First-principles data

With PBEsol+D3(BJ), we obtain for ordered GaSb₀.₂₅As₀.₇₅ (Amm2) (remark: doubtful: it includes the strain energy of another functional's geometry) a GaAs–GaSb mixing energy (P42/mnm endmembers as reference) of 21.45 meV/atom.